{"formula": "defect chalcopyrite HgGa2S4", "sg": "I-4", "xc": "DD-r2SCANH with spin-orbit coupling", "excess of the least direct gap over the band gap by DD-r2SCANH [eV]": 0.00}